DFT results

| Crystal | Functional | Remark | Result |
|---|---|---|---|
| monolayer BiOI on Bi(01-12) | r2SCAN+rVV10 | - | unrelaxed work of separation W_sep 0.268 J m-2; work function Φ of the contact 4.186 eV; sheet-induced vacuum level shift 0.235 eV |
| 1L BiOBr/RuO₂(110) | r2SCAN+rVV10 | - | unrelaxed work of separation W_sep 0.410 J m-2; height of the monolayer above the substrate surface 2.177 Å; work function Φ of the contact 5.475 eV; sheet-induced vacuum level shift -0.314 eV |
| 1L ZrSe₂/W(110) | r2SCAN+rVV10 | the sheet didn't stay whole | unrelaxed work of separation W_sep 2.183 J m-2; height of the monolayer above the substrate surface 2.242 Å; work function Φ of the contact 4.919 eV; sheet-induced vacuum level shift -0.029 eV |
| 1L MoSe₂/TaN(110) | r2SCAN+rVV10 | - | unrelaxed work of separation W_sep 1.434 J m-2; height of the monolayer above the substrate surface 2.569 Å; work function Φ of the contact 4.380 eV; sheet-induced vacuum level shift -0.008 eV |